At the HSE06@PBE level, W3MoSe8 [P-6m2] (+1% uniaxial strain along [11-20]) shows a theoretical energy gap of 1.33 eV.
At the PBE+D3(BJ) level, Au$_3$Na$_5$O$_4$ [I4/mmm, #139] shows a theoretical energy gap of 0.24 eV.
According to DFT-r2SCAN, InGa$_2$Al$_2$N$_5$ [R3m, #160] (-0.8% biaxial strain in the (11-20) plane) has a theoretical energy gap of 1.39 eV.
At the PW91 level, GaBNAs [P$\bar{6}$m2, #187] shows a theoretical energy gap of 0.67 eV.
At the DFT-PBE level, MgHgZnTe$_3$ [P3m1, #156] (-4.5% biaxial strain in the (0001) plane) shows a theoretical energy gap of 0.30 eV.
At the DFT-PBEsol level, LiH2OCl [Cmcm] (on the lattice of LiH2OBr) shows a theoretical energy gap of 5.04 eV.
According to DFT-PBEsol, a sheet of AlB3N2P2 has a theoretical energy gap of 1.55 eV.
At the DFT-HSE06 level, YAuO$_3$ [R32, #155] shows a theoretical energy gap of 0.00 eV.
According to optB88-vdW, B$_3$Al$_2$Sb$_5$ [I$\bar{4}$m2, #119] (+1% biaxial strain in the (001) plane, other dimensions held) has a theoretical energy gap of 0.20 eV.
According to PBE0@PBE, Cs$_2$PbGeO$_4$ [C2, #5] has a theoretical energy gap of 4.44 eV.
At the PBE0@PBE level, α-Zn3P2 [P42/nmc] (+1% biaxial strain in the (100) plane) shows a theoretical energy gap of 1.71 eV. In experiments on unstrained Zn3P2 (tetragonal, P42/nmc), the band gap is 1.5 eV (direct).
According to B3LYP, Cd$_2$AsCl [P3m1, #156] (+2% biaxial strain in the (0001) plane, other dimensions held) has a theoretical energy gap of 0.00 eV.